Calculated properties

Within r²SCAN, Be4FePb in F-43m is found to have a density of states N(E) averaged over approximately EF ± 0.2 eV of 0.167 states/eV per atom.
TcPt3O6 in Cmmm, orthorhombic ((010) in-plane biaxial strain of +1.5%) was studied in HSE, where its density of states N(E) averaged over approximately EF ± 0.2 eV equals 0.161 states/eV per atom, its elastic strain energy equals 6.980 meV atom⁻¹ and its mean in-plane stress (negative in compression) equals 6.675 GPa.
Ti2NiZn5 in I4/mmm, tetragonal ((110) in-plane biaxial strain of -1%) was studied in GGA-PBEsol, where its density of states N(E) averaged over approximately EF ± 0.2 eV equals 0.676 states/eV per atom, its elastic strain energy equals 0.950 meV atom⁻¹ and its mean in-plane stress (negative in compression) equals -1.184 GPa.
Sc4RhCo3 in P4/mmm, tetragonal was studied in TASK, where its density of states N(E) averaged over approximately EF ± 0.2 eV equals 0.394 states/eV per atom.
Within N12, In3GaN3Sb in P3m1, trigonal (+0.5% [0001] uniaxial strain) is found to have a density of states N(E) averaged over approximately EF ± 0.2 eV of 0.208 states/eV per atom.
Within GGA-PBEsol, ZrNbGa in I4/mmm, tetragonal (+2% [110] uniaxial strain) is found to have a density of states N(E) averaged over approximately EF ± 0.2 eV of 0.827 states/eV per atom, an elastic strain energy of 5.467 meV atom⁻¹ and a uniaxial stress σ (positive in tension) of 4.949 GPa.
Within HISS, HfPdCdAl in F-43m, cubic is found to have a density of states N(E) averaged over approximately EF ± 0.2 eV of 0.284 states/eV per atom, a mean magnitude of the group velocity on the Fermi surface of 8.429 10⁵ m/s, a Voigt–Reuss–Hill shear modulus of 25.42 GPa, a Young's modulus (Voigt–Reuss–Hill average) of 71.74 GPa, an elastic stiffness constant C11 of 145.4 GPa and an elastic stiffness constant C12 of 128.8 GPa.
infinite-layer LaNiO2 (+0.8% [001] uniaxial strain) was studied in r²SCAN, where its density of states N(E) averaged over approximately EF ± 0.2 eV equals 0.123 states/eV per atom, its spin polarization P close to the Fermi level equals 63.53 %, its maximum site-projected spin moment equals 0.933 Bohr magnetons, its elastic strain energy equals 0.618 meV atom⁻¹ and its uniaxial stress σ (positive in tension) equals 1.733 GPa.
YCu2AlGa in I4mm, tetragonal (pressure: 15 GPa) was studied in GGA-PBEsol, where its density of states N(E) averaged over approximately EF ± 0.2 eV equals 0.493 states/eV per atom.
Within LDA, MnCoPd2 in C2/m, monoclinic is found to have a density of states N(E) averaged over approximately EF ± 0.2 eV of 1.155 states/eV per atom, a mean magnitude of the group velocity on the Fermi surface of 2.646 10⁵ m/s, a spin polarization P close to the Fermi level of -15.60 % and a maximum site-projected spin moment of 3.334 Bohr magnetons.
CaInSn in P63/mmc, hexagonal (pressure: 1.5 GPa) was studied in r2SCAN-L, where its density of states N(E) averaged over approximately EF ± 0.2 eV equals 0.330 states/eV per atom.
CaLa2Ag6 in P6/mmm (-0.8% uniaxial strain along [11-20]) was studied in HSE, where its density of states N(E) averaged over approximately EF ± 0.2 eV equals 0.620 states/eV per atom, its elastic strain energy equals 0.046 meV atom⁻¹ and its uniaxial stress σ (positive in tension) equals -0.178 GPa.